Compound, Symmetry, Method, Photon energy at which the direct absorption coefficient reaches 1 μm⁻¹ [eV], Calculated E_onset − Eg [eV], Photon energy at which the direct absorption coefficient reaches 10 μm⁻¹ [eV], Direct contribution to the absorption coefficient at 589 nm [per μm], Ideal solar cell efficiency for a 0.5 μm thick absorber with direct absorption only [%]
HgVF6, R-3, r2SCAN shifted to the HSE06 gap, 3.23, 0.04, 3.30, 0.00, 1.3
K3VF6, "C2/m, monoclinic", r2SCAN+U shifted to the HSE06 gap, 7.41, 3.71, 7.66, 0.00, 0.1